We ran DFT (LDA) on two-layer PtS2 in antiparallel alignment with one layer translated half the way from AbC AcB to AbC BaC stacking (site letters run upward, cations lowercase and anions uppercase, doped between two symmetric gate electrodes, Fermi statistics at 300 K, nuclei fixed) (remark: not checked against measurements) and found that its electronic free energy relative to AbC AcB stacking with 3×10¹³ holes per cm² is 31.09 meV per unit cell, its electronic free energy relative to AbC AcB stacking with 1×10¹³ holes per cm² is 30.48 meV per unit cell, its electronic free energy relative to AbC AcB stacking with 0.3×10¹³ holes per cm² is 30.20 meV per unit cell, its electronic free energy relative to AbC AcB stacking with no carriers is 30.07 meV per unit cell, its electronic free energy relative to AbC AcB stacking with 0.3×10¹³ electrons per cm² is 29.91 meV per unit cell and its electronic free energy relative to AbC AcB stacking with 1×10¹³ electrons per cm² is 29.53 meV per unit cell.
When two-layer SnS2 in antiparallel alignment with one layer translated half the way from AbC AcB to AbC BaC stacking (site letters run upward, cations lowercase and anions uppercase, doped between two symmetric gate electrodes, Fermi statistics at 300 K, nuclei fixed) is calculated with rev-vdW-DF2 (remark: not checked against measurements), the electronic free energy relative to AbC AcB stacking with 3×10¹³ holes per cm² is 19.18 meV per unit cell, the electronic free energy relative to AbC AcB stacking with 1×10¹³ holes per cm² is 19.30 meV per unit cell, the electronic free energy relative to AbC AcB stacking with 0.3×10¹³ holes per cm² is 19.26 meV per unit cell, the electronic free energy relative to AbC AcB stacking with no carriers is 19.23 meV per unit cell, the electronic free energy relative to AbC AcB stacking with 0.3×10¹³ electrons per cm² is 18.95 meV per unit cell and the electronic free energy relative to AbC AcB stacking with 1×10¹³ electrons per cm² is 18.35 meV per unit cell.
We ran rev-vdW-DF2 with spin-orbit coupling on two-layer PtSe2 in antiparallel alignment with one layer translated half the way from AbC AcB to AbC BaC stacking (site letters run upward, cations lowercase and anions uppercase, doped between two symmetric gate electrodes, Fermi statistics at 300 K, nuclei fixed) (remark: not checked against measurements) and found that its electronic free energy relative to AbC AcB stacking with 3×10¹³ holes per cm² is 30.76 meV per unit cell, its electronic free energy relative to AbC AcB stacking with 1×10¹³ holes per cm² is 30.01 meV per unit cell, its electronic free energy relative to AbC AcB stacking with 0.3×10¹³ holes per cm² is 29.66 meV per unit cell, its electronic free energy relative to AbC AcB stacking with no carriers is 29.49 meV per unit cell, its electronic free energy relative to AbC AcB stacking with 0.3×10¹³ electrons per cm² is 29.41 meV per unit cell and its electronic free energy relative to AbC AcB stacking with 1×10¹³ electrons per cm² is 29.22 meV per unit cell.